Ir(111)-(2×2) with 0.25 ML of O in fcc sites, surface Ir atom (bonded to H and 9 Ir; 1.2 Å below the adsorbate-free surface's top heavy atom) beside intact adsorbed AlH3(NMe3), coverage = 0.98/nm2 | r2SCAN ΔSCF on r2SCAN+rVV10 geometries (remark: its lab check passed, but had no case like this; at best metastable, as a reacted form is lower) | binding energy of the Ir 4f7/2 photoemission line (zero at the Fermi level, calibrated using one measured line) 60.18 eV | Ir 4f7/2 relative binding energy (substrate line set to zero) -0.62 eV | initial-state contribution to the Ir 4f7/2 core-level shift relative to the substrate peak -0.62 eV | core-hole screening contribution to the Ir 4f7/2 BE shift relative to the substrate signal 0.00 eV